Calculated properties

Formula; Space group; System; Functional; Result
orthorhombic Ba2 O5 W1; Pnma, no. 62; neutral tungsten monovacancy (V_{W}), tungsten chemical potential at its upper limit; r²SCAN; energy of formation 13.6 eV
rhombohedral ordered Sn0.5Ge0.5Te(0001) slab; R-3m, no. 166; outermost layer half a layer of Ge, subsurface Te, from the bulk band edges; HSE; E_vac − E_CBM 3.8 eV